Simulation summary

When P in hcp Ru at the symmetric tilt grain boundary with boundary plane (10-11) and rotation axis [1-210] (replacing ruthenium 2.3 Å from the grain-boundary plane, one solute atom for every 0.66 nm²) is calculated with r²SCAN (remark: this method missed its lab check), the E_seg relative to a substitutional site in bulk Ru (negative if bound) is -0.39 eV.

When W at the Ru(0001)/N-terminated wurtzite AlN(000-1) coincidence interface (one solute per 0.76 nm² of interface, lattice-matched at 4:3 surface cells with a 30° twist, mismatch strain of 0.5% and 0.5% taken up by AlN) is calculated with r²SCAN (remark: not checked against measurements; an idealized interface, with no sites tried inside the AlN), the segregation energy at the most stable site, relative to a substitutional site in bulk Ru (negative = favorable segregation) is -0.46 eV.

We ran r²SCAN on Ta at the coincidence interface of Ru(0001) with β-Si3N4(0001) (one solute atom per 1.58 nm², matched at 25:3 surface cells, rotated by 30°, Si3N4 strained by 2.6% and 2.6%) (remark: not checked against measurements; an idealized interface, with no sites tried inside the Si3N4) and found that its segregation energy at the most stable site, relative to a substitutional site in bulk Ru (negative = favorable segregation) is -1.15 eV.

When Ti-segregated Ru(0001)/TaN(0001) coincidence interface, with TaN in the WC prototype and Ta-terminated (solute at the most compressed of the Ru sites, 1.01 nm² of interface per solute, matching 16:13 surface unit cells, rotated 13.9°, TaN at 2.2% and 2.2% strain) is calculated with r²SCAN (remark: not checked against measurements; an idealized interface, with no sites tried inside the TaN), the E_seg relative to a substitutional site in bulk Ru (negative if bound) is 0.04 eV.

When Cu at the coincidence interface of Ru(0001) with two sheets of graphene (substituting for Ru 3.3 Å from the interface plane, one solute atom per 0.82 nm², matched at 13:16 surface cells, rotated by 13.9°, graphene strained by -1% and -1%) is calculated with r²SCAN+rVV10 (remark: not checked against measurements; an idealized interface, with no sites tried inside the graphene), the E_seg relative to a substitutional site in bulk Ru (negative if bound) is 0.17 eV.

When Si segregant at the N-terminated Ru(0001)/TiN(111) coincidence interface (solute occupying the most open Ru site, one per 1.01 nm², surface cells matched 16:13, rotated by 13.9°, TiN strained 0.3% and 0.3%) is calculated with r²SCAN (remark: not checked against measurements; an idealized interface, with no sites tried inside the TiN), the E_seg relative to a substitutional site in bulk Ru (negative if bound) is -0.10 eV.

When Al at the coincidence interface of Ru(0001) with bcc Ta(110) (substituting for Ru 1.2 Å from the interface plane, one solute atom per 0.76 nm², matched at 6:5 surface cells, rotated by 19.5°, Ta strained by 0.2% and -1.8%) is calculated with r²SCAN (remark: not checked against measurements; an idealized interface, with no sites tried inside the Ta), the E_seg relative to a substitutional site in bulk Ru (negative if bound) is -0.19 eV.